Computed values

| Compound | System | Theory | Remark | Result |
|---|---|---|---|---|
| gaseous CCl4 | name: carbon tetrachloride | binary-encounter-Bethe (BEB) theory on Hartree-Fock orbitals with an ωB97M-V threshold | not checked against measurements | total electron-impact ionization cross section at 12 eV 0.162 Å²; total electron-impact ionization cross section at 15 eV 1.57 Å²; total electron-impact ionization cross section at 20 eV 4.72 Å²; total electron-impact ionization cross section at 30 eV 9.24 Å²; total electron-impact ionization cross section at 50 eV 13.0 Å²; total electron-impact ionization cross section at 70 eV 13.8 Å² |
| O2 adsorbed on bare bixbyite-structured In2O3(111) | not dissociated, surface concentration 0.56E14 cm-2 | r2SCAN+rVV10 | not checked against measurements | adsorption energy (negative if bound) -0.27 eV |
| gas-phase reaction Zr(NH2)3(NMe2) → Zr(NH2)2(NMe2) + NH2 | - | a collision-limit estimate on r2SCAN-D4//PBE0-D3(BJ) | not checked against measurements | log10 of an upper bound on the high-pressure rate constant in s⁻¹ (200 °C) -25.2; log10 of an upper bound on the high-pressure rate constant in s⁻¹ (300 °C) -17.7; log10 of an upper bound on the high-pressure rate constant in s⁻¹ (400 °C) -12.5 |
| SiO2 on (001) silicon | O atom (bonded to 2 Si at 1.60 Å with an angle of 152°; 3.9 Å from the defect's centre; 2.6 Å into the amorphous SiO2 from the interface) at an O vacancy (charge 0; 3.9 Å into the amorphous SiO2 from the interface) in a stack | r2SCAN ΔSCF on HSE06 geometries | atoms' shifts narrowly missed their lab check; one small model of the interface | core-level O 1s binding-energy shift (relative to the mean line inside the amorphous SiO2 without the defect) -0.36 eV |